formula, symmetry, theory, magnetic moment [μ_B/atom]
K₃Bi₇O₉Se₃, "P6₃, no. 173", r2SCAN, 0.00